First-principles data

[r2SCAN meta-GGA] an SnS-type monolayer of Sn2SSe (Sn and S above, Sn and Se below), relaxed from a polar start (remark: not checked against measurements): lattice constant along the armchair (AC) axis = 4.587 Å, a_zigzag = 4.044 Å, vertical centre-to-centre distance between the highest and lowest atoms = 2.93 Å, off-center displacement of the metal ions along the armchair axis = 0.499 Å, 2D electric polarization in the plane of the sheet = 373 pC/m, change in electrostatic potential from the vacuum below to the vacuum above = 0.015 V
[r2SCAN meta-GGA] SnS-type SnSiS2 monolayer, SiS side up and SnS side down, initialized with a polar distortion and relaxed (remark: not checked against measurements; another form is lower than the polar one): lattice constant along the armchair (AC) axis = 4.843 Å, a_zigzag = 3.560 Å, vertical centre-to-centre distance between the highest and lowest atoms = 2.71 Å, off-center displacement of the metal ions along the armchair axis = 0.776 Å, 2D electric polarization in the plane of the sheet = 546 pC/m, change in electrostatic potential from the vacuum below to the vacuum above = -1.125 V
[DFT (PBEsol)] 2D PbSnSSe sheet with the SnS prototype structure, Sn and S on the upper face and Pb and Se on the lower face, initialized with a polar distortion and relaxed (remark: not checked against measurements): lattice constant along the armchair (AC) axis = 4.311 Å, a_zigzag = 4.178 Å, vertical centre-to-centre distance between the highest and lowest atoms = 2.79 Å, off-center displacement of the metal ions along the armchair axis = 0.225 Å, 2D electric polarization in the plane of the sheet = 182 pC/m, change in electrostatic potential from the vacuum below to the vacuum above = -0.529 V